1. RhCl2* → RhCl* + Cl* on Rh(111) already carrying 15.9 × 10¹⁴ Si adatoms/cm², A = 1.01 nm²: harmonic transition-state theory on optB88-vdW//rev-vdW-DF2 (remark: the same calculation in rev-vdW-DF2 missed its lab check on clean surfaces' barriers) log10 of the site-normalized backward rate constant in s⁻¹ at unit coverages, 300 °C 9.9
2. dissociation of adsorbed AlH(CH3)2I into adsorbed AlH(CH3)I and CH3 on the Al-terminated Al3Ti(110) surface: harmonic transition-state theory on optB88-vdW//rev-vdW-DF2 (remark: the same calculation in rev-vdW-DF2 missed its lab check on barriers; only an estimate, as no saddle converged) log10 of the site-normalized backward rate constant in s⁻¹ at unit coverages, 300 °C 9.3
3. breakdown of Mo(CH3)F5 already adsorbed on molybdenum (110) into MoF5* and CH3*: harmonic transition-state theory on RPBE//rev-vdW-DF2 (remark: no saddle, as the path falls straight to the products; a reactant or product has no intact minimum; further bonds break past the saddle) log10 of the site-normalized backward rate constant in s⁻¹ at unit coverages, 300 °C -3.4
4. dissociation of adsorbed Al(C2H5)I into adsorbed AlI and C2H5 on the Al-terminated Al3Ta(110) surface: harmonic transition-state theory on r2SCAN+rVV10//rev-vdW-DF2 (remark: the same calculation in rev-vdW-DF2 missed its lab check on barriers; the surface itself rearranges; the saddle has no imaginary mode on a rigid slab) log10 of the site-normalized backward rate constant in s⁻¹ at unit coverages, 300 °C 10.9
5. reaction Mo(N(CH3)2)4* → Mo(CH3NCH2)(N(CH3)2)3* + H* on Si-terminated hexagonal MoSi2(10-11): harmonic transition-state theory on RPBE//rev-vdW-DF2 (remark: the barrier may be too low, as DFT didn't follow the whole path) log10 of the site-normalized backward rate constant in s⁻¹ at unit coverages, 300 °C 6.6, reactive sticking coefficient at 300 °C (log10) -17.7
6. H abstraction from adsorbed SiH2OC(CH3)(CHC(CH3)(O)), giving SiHOC(CH3)(CHC(CH3)(O))* + H*, on Ru(10-11): harmonic transition-state theory on r2SCAN+rVV10//rev-vdW-DF2 (remark: the same calculation in rev-vdW-DF2 missed its lab check on barriers; no saddle, as the path falls straight to the products; a reactant or product has no intact minimum; further bonds break past the saddle) log10 of the site-normalized backward rate constant in s⁻¹ at unit coverages, 300 °C 13.1
7. reaction Sc(Me-amd)* → Sc(CH3NC(CH3)NCH2)* + H* on Sc/Si-terminated ScSi(010) (axes c < a < b), Me-amd: N,N'-dimethylacetamidinate: harmonic transition-state theory on RPBE//rev-vdW-DF2 (remark: the barrier may be too low, as DFT didn't follow the whole path) log10 of the site-normalized backward rate constant in s⁻¹ at unit coverages, 300 °C 4.6
8. reaction SiN(CH3)2* + H* → HN(CH3)2* + Si* on Si-terminated C54-TiSi2(111): harmonic transition-state theory on optB88-vdW//rev-vdW-DF2 (remark: the same calculation in rev-vdW-DF2 missed its lab check on barriers; the surface itself rearranges; the saddle is only one stage's, and another may be higher; DFT didn't follow the whole path) log10 of the site-normalized backward rate constant in s⁻¹ at unit coverages, 300 °C 5.8
9. reaction SiCl2OCH(CH2N(CH3)2)(CH3)* → dmap* + SiCl2* on Ni/Si-terminated NiSi(010) (axes b < a < c), dmap: 1-dimethylamino-2-propoxide: harmonic transition-state theory on r2SCAN+rVV10//rev-vdW-DF2 (remark: the same calculation in rev-vdW-DF2 missed its lab check on barriers) log10 of the site-normalized backward rate constant in s⁻¹ at unit coverages, 300 °C 2.9
10. Ir(CH2CHCH2)2(CH2CHCH)* → Ir(CH2CHCH2)2* + CH2CHCH* on Al/Ir-terminated IrAl(110): harmonic transition-state theory on rev-vdW-DF2 (remark: this method missed its lab check on barriers; a bond is so stretched that an adsorbate may be little more than its pieces) log10 of the site-normalized backward rate constant in s⁻¹ at unit coverages, 300 °C 7.7
11. H abstraction from adsorbed SiH3OC(CH3)(CHC(CH3)(O)), giving SiH2OC(CH3)(CHC(CH3)(O))* + H*, on Co(0001): harmonic transition-state theory on optB88-vdW//rev-vdW-DF2 (remark: the same calculation in rev-vdW-DF2 missed its lab check on barriers; the path may rise further; it probably has a faster way to split; only an estimate, as no saddle converged; further bonds break past the saddle) log10 of the site-normalized backward rate constant in s⁻¹ at unit coverages, 300 °C -6.2, reactive sticking coefficient at 300 °C (log10) 0.0
12. loss of one I atom from adsorbed SiH2I2 to the Cu(111) surface, leaving SiH2I* and I*: harmonic transition-state theory on optB88-vdW//rev-vdW-DF2 (remark: the same calculation in rev-vdW-DF2 missed its lab check on barriers; it probably has a faster way to split) log10 of the site-normalized backward rate constant in s⁻¹ at unit coverages, 300 °C 11.3, reactive sticking coefficient at 300 °C (log10) 0.0